{"formula": "ZrSnS2Se2", "sg": "No. 156", "xc": "rev-vdW-DF2", "unit-cell edge length a [Å]": 3.727, "c lattice constant [Å]": 12.11, "density [g/cc]": 4.926, "average nearest-neighbor distance ⟨dNN⟩ [Å]": 2.647}
{"formula": "Sc5Ga2N7", "sg": "R-3m", "case": "+1% biaxial strain in the (0001) plane", "xc": "DFT (PBE)", "unit-cell edge length a [Å]": 3.198, "c lattice constant [Å]": 53.12, "density [g/cc]": 4.896, "average nearest-neighbor distance ⟨dNN⟩ [Å]": 2.229, "d_min(N–first shell) [Å]": 2.199, "longest N bond length in the first coordination shell [Å]": 2.263}
{"formula": "InCu7O4", "sg": "No. 166", "xc": "DFT (PBE)", "unit-cell edge length a [Å]": 6.238, "c lattice constant [Å]": 15.55, "density [g/cc]": 5.929, "average nearest-neighbor distance ⟨dNN⟩ [Å]": 1.914, "d_min(Cu–first shell) [Å]": 1.809, "longest Cu bond length in the first coordination shell [Å]": 1.925}
{"formula": "Fe5B2Si", "sg": "No. 140", "case": "+0.75% uniaxial strain along [001]", "xc": "DFT (PBE)", "unit-cell edge length a [Å]": 5.517, "c lattice constant [Å]": 10.41, "density [g/cc]": 6.894, "average nearest-neighbor distance ⟨dNN⟩ [Å]": 2.108, "d_min(Fe–first shell) [Å]": 2.148, "longest Fe bond length in the first coordination shell [Å]": 2.603, "expt.": "unstrained Fe5B2Si (Cr5B3 type, I4/mcm): a = 5.54, c = 10.32 Å"}
{"formula": "Sr3ZrSn2O9", "sg": "Cmmm", "case": "-2% biaxial strain in the (010) plane", "xc": "DFT (PBEsol)", "unit-cell edge length a [Å]": 5.654, "b lattice parameter [Å]": 17.57, "c lattice constant [Å]": 4.020, "density [g/cc]": 6.119, "average nearest-neighbor distance ⟨dNN⟩ [Å]": 2.179, "d_min(Sr–first shell) [Å]": 2.827}
{"formula": "InGaPAs", "sg": "No. 160", "xc": "DFT (PBEsol)", "unit-cell edge length a [Å]": 4.069, "c lattice constant [Å]": 20.13, "density [g/cc]": 5.013, "average nearest-neighbor distance ⟨dNN⟩ [Å]": 2.469}
{"formula": "Ta5Ni4Si4", "sg": "I4/m", "xc": "DFT (PBE)", "unit-cell edge length a [Å]": 10.09, "c lattice constant [Å]": 3.565}
{"formula": "CdZnO2", "sg": "No. 8", "case": "Cm order with 61% unlike pairs", "xc": "DFT (PBEsol)", "unit-cell edge length a [Å]": 17.56, "b lattice parameter [Å]": 3.360, "c lattice constant [Å]": 5.968, "density [g/cc]": 6.275, "average nearest-neighbor distance ⟨dNN⟩ [Å]": 2.025, "conventional-cell β [deg]": 108.9}
{"formula": "CuCo2AlO4", "sg": "No. 12", "xc": "DFT (PBEsol)", "unit-cell edge length a [Å]": 11.50, "b lattice parameter [Å]": 2.837, "c lattice constant [Å]": 4.885, "density [g/cc]": 5.732, "average nearest-neighbor distance ⟨dNN⟩ [Å]": 1.875, "conventional-cell β [deg]": 98.09}
{"formula": "In3V3N8", "sg": "No. 6", "xc": "DFT (PBE)", "unit-cell edge length a [Å]": 8.142, "b lattice parameter [Å]": 3.339, "c lattice constant [Å]": 8.495, "density [g/cc]": 4.828, "average nearest-neighbor distance ⟨dNN⟩ [Å]": 1.881, "conventional-cell β [deg]": 114.8}
{"formula": "Li2NbOsO6", "sg": "No. 146", "case": "-0.8% biaxial strain in the (0001) plane", "xc": "DFT (PBE)", "unit-cell edge length a [Å]": 5.127, "c lattice constant [Å]": 13.81, "density [g/cc]": 6.228, "average nearest-neighbor distance ⟨dNN⟩ [Å]": 1.966, "d_min(Nb–first shell) [Å]": 1.963, "longest Nb bond length in the first coordination shell [Å]": 2.021}
{"formula": "Co5Pd3", "sg": "No. 6", "case": "+0.5% biaxial strain in the (100) plane", "xc": "DFT (PBEsol)", "unit-cell edge length a [Å]": 4.483, "b lattice parameter [Å]": 2.614, "c lattice constant [Å]": 8.342, "density [g/cc]": 10.43, "average nearest-neighbor distance ⟨dNN⟩ [Å]": 2.470, "d_min(Pd–first shell) [Å]": 2.533}